Simulation summary

Q: What does CCSD(T)//ωB97X-D3(BJ) give for the gas-phase ion-pair formation e⁻ + MgMe → Mg⁺ + CH3⁻ + e⁻ (remark: not checked against measurements)?
A: The thermochemical threshold at 0 K is 8.59 eV.

Q: What does CCSD(T)//ωB97X-D3(BJ) give for the gas-phase dissociative ionization e⁻ + Li(MeCp) → Li + MeCp⁺ + 2 e⁻ (remark: not checked against measurements; a ground state's spin is unsure)?
A: The thermochemical threshold at 0 K is 11.64 eV.

Q: What does ωB97M-V//ωB97X-D3(BJ) give for the gas-phase dissociative electron attachment e⁻ + CH2FCH=CH2 → C2H3 + CH2F⁻ (parent molecule: 3-fluoropropene) (remark: not checked against measurements)?
A: The thermochemical threshold at 0 K is 4.13 eV.

Q: What does B2GP-PLYP-D3(BJ)//ωB97X-D3(BJ) give for the gas-phase dissociative electron attachment e⁻ + P(OH)3 → P(OH)2⁻ (as loosely held pieces) + OH (remark: not checked against measurements; a ground state's spin is unsure)?
A: The thermochemical threshold at 0 K is 3.77 eV.

Task: estimate the B2GP-PLYP-D3(BJ)//ωB97X-D3(BJ) result for the gas-phase dissociative electron attachment e⁻ + RuCpH(CO)2 → RuCp(CO)2⁻ + H (remark: not checked against measurements).
Answer: thermochemical threshold at 0 K 1.03 eV

Q: What does ωB97M-V//ωB97X-D3(BJ) give for the gas-phase dissociative ionization e⁻ + Mg(tBu)Cl → MgCl⁺ + tBu + 2 e⁻ (remark: not checked against measurements)?
A: The thermochemical threshold at 0 K is 9.73 eV.

Task: estimate the r²SCAN-D4//ωB97X-D3(BJ) result for the gas-phase dissociative ionization e⁻ + Ge(vinyl) → Ge + C2H3⁺ + 2 e⁻ (remark: not checked against measurements; an atom's spin-orbit lowering may be too small).
Answer: thermochemical threshold at 0 K 11.69 eV

Task: estimate the PBE0-D3(BJ)//ωB97X-D3(BJ) result for the gas-phase dissociative ionization e⁻ + Si(vinyl)F3 → Si(vinyl)F2 + F⁺ + 2 e⁻ (remark: not checked against measurements).
Answer: thermochemical threshold at 0 K 24.17 eV

Task: estimate the PBE0-D3(BJ)//ωB97X-D3(BJ) result for the gas-phase dissociative ionization e⁻ + ZnMe(NiPr2) → Zn(NiPr2)⁺ + CH3 + 2 e⁻ (remark: not checked against measurements; a ground state's spin is unsure).
Answer: thermochemical threshold at 0 K 9.99 eV

Q: What does r²SCAN-D4//ωB97X-D3(BJ) give for the gas-phase dissociative ionization e⁻ + NiCl2(PH3) → NiCl2 + PH3⁺ + 2 e⁻ (remark: not checked against measurements)?
A: The thermochemical threshold at 0 K is 10.56 eV.

Task: estimate the CCSD(T)//ωB97X-D3(BJ) result for the reaction Mg(CF3)Cl(g) + e⁻ → MgCl(g) + CF3⁻(g) (remark: not checked against measurements).
Answer: thermochemical threshold at 0 K 1.07 eV

Q: What does B2GP-PLYP-D3(BJ)//ωB97X-D3(BJ) give for electron-impact ion-pair formation from gas-phase MoCl2(OH) giving MoCl(OH)⁺ and Cl⁻ (remark: not checked against measurements)?
A: The thermochemical threshold at 0 K is 8.47 eV.

Task: estimate the CCSD(T)//ωB97X-D3(BJ) result for the process HfF2(OH)(g) + e⁻ → HfF(OH)(g) + F⁺(g) + 2e⁻ (remark: not checked against measurements).
Answer: thermochemical threshold at 0 K 23.86 eV

Task: estimate the PBE0-D3(BJ)//ωB97X-D3(BJ) result for the gas-phase dissociative electron attachment e⁻ + Hacnac → CH3NHC(CH3)CHCO + CH3⁻ (parent molecule: 4-methylamino-3-penten-2-one) (remark: not checked against measurements).
Answer: thermochemical threshold at 0 K 3.68 eV

Task: estimate the ωB97M-V//ωB97X-D3(BJ) result for the gas-phase dissociative electron attachment e⁻ + CH2FCHF2 → CH2FCHF + F⁻ (parent molecule: 1,1,2-trifluoroethane) (remark: not checked against measurements).
Answer: thermochemical threshold at 0 K 1.72 eV

Task: estimate the ωB97M-V//ωB97X-D3(BJ) result for the gas-phase ion-pair formation e⁻ + Hf(NMe2)2(OH) → Hf(NMe2)2⁺ + OH⁻ + e⁻ (remark: not checked against measurements).
Answer: thermochemical threshold at 0 K 9.53 eV

Q: What does B2GP-PLYP-D3(BJ)//ωB97X-D3(BJ) give for the gas-phase dissociative electron attachment e⁻ + SiF2BrI → SiFBrI⁻ + F (remark: not checked against measurements)?
A: The thermochemical threshold at 0 K is 3.48 eV.

Q: What does r²SCAN-D4//ωB97X-D3(BJ) give for the gas-phase ion-pair formation e⁻ + Si(CH2tBu)Cl3 → SiCl3⁻ + CH2tBu⁺ (rearranged) + e⁻ (remark: not checked against measurements)?
A: The thermochemical threshold at 0 K is 7.27 eV.

Q: What does ωB97M-V//ωB97X-D3(BJ) give for dissociative electron ionisation of an isolated BH2F molecule into BH2⁺, atomic fluorine and 2 outgoing electrons (remark: not checked against measurements)?
A: The thermochemical threshold at 0 K is 15.47 eV.

Task: estimate the r²SCAN-D4//ωB97X-D3(BJ) result for the gas-phase dissociative electron attachment e⁻ + AlMe2(OAc) → AlMe2 + OAc⁻ (remark: not checked against measurements).
Answer: thermochemical threshold at 0 K 2.74 eV

Q: What does CCSD(T)//ωB97X-D3(BJ) give for the GaCl(NH3) + Cl⁻ channel of DEA to gaseous GaCl2(NH3) (remark: not checked against measurements)?
A: The thermochemical threshold at 0 K is -0.99 eV.

Task: estimate the PBE0-D3(BJ)//ωB97X-D3(BJ) result for dissociative electron ionisation of an isolated WI2 molecule into WI⁺, atomic iodine and 2 outgoing electrons (remark: not checked against measurements; includes a large, rough spin-orbit shift).
Answer: thermochemical threshold at 0 K 10.82 eV

Task: estimate the PBE0-D3(BJ)//ωB97X-D3(BJ) result for electron-impact polar dissociation of BiCl gas to Cl⁻ + Bi⁺ (remark: not checked against measurements; an atom's spin-orbit lowering may be too small).
Answer: thermochemical threshold at 0 K 6.98 eV

Task: estimate the r²SCAN-D4//ωB97X-D3(BJ) result for the gas-phase dissociative electron attachment e⁻ + InMe(iPr) → InMe + iPr⁻ (remark: not checked against measurements).
Answer: thermochemical threshold at 0 K 1.09 eV